Simulation summary

## Cr2F3Cl3 [R3], sheet, 2 layers
LDA+U results
remark: doubtful
VBM depth below vacuum: 6.46 eV

## Zr₄N₄Cl₃Br, sheet
PBEsol results
effective mass of electrons: 0.32 m_0

## rhombohedral GeTiO₃ [R3̄, No. 148], sheet, 1 layer thick
LDA results
VBM depth below vacuum: 5.80 eV

## HfNbO4 [P4/mmm], (101) surface, 5.8 Å film
PBE results
density of states within about 0.2 eV of the Fermi energy: 0.718 states/eV per atom

## trigonal W₃Nb₂C₂N₃ [P3m1, No. 156], oxygen-for-carbon substitution (O_C) (site 2 of 2), site fraction 1/8
PBEsol results
density of states within about 0.4 eV of the Fermi energy: 0.306 states/eV per atom

## orthorhombic NiCoSi₄ [Imma, No. 74], neutral vacant silicon site (Va_Si) (next to 1 Co and 3 Ni), 24-atom supercell
PBE results
density of states within about 0.4 eV of the Fermi energy: 0.327 states/eV per atom

## BeSO4 [I-4], neutral Be vacancy, 30-atom cell
PBEsol results
mean outward relaxation of the nearest neighbours around the defect: 0.010 Å
maximum atomic displacement in the host lattice: 0.378 Å

## rhombohedral AlInCdO₄ [R3m, No. 160], chlorine-for-oxygen substitution (Cl_O) (site 2 of 4), doped with 25% chlorine, biaxially strained by +1.5% in the ordered crystal's own (0001) plane
PBEsol results
calculated E_LUMO − E_HOMO: 0.000 eV

## IrCoSi2 [P21], (100) surface, 13.7 Å film
PBEsol results
surface energy per unit area: 2.54 J m-2

## SrCo2As2 [I4/mmm], (101) surface, 3.7 Å film
LDA results
density of states within about 0.2 eV of the Fermi energy: 1.052 states/eV per atom
spin polarization around the Fermi energy: -54.86 %
maximum local spin moment: 0.653 μB

## GeSiN2O [P1]
HSE06@PBE results
calculated maximum bandgap in the neighbourhood of the Fermi energy: 5.346 eV
calculated E_LUMO − E_HOMO: 5.346 eV

## monoclinic CdZn₃Ba₄O₄Se₄ [Pm, No. 6]
PBE results
effective mass of electrons: 0.32 m_0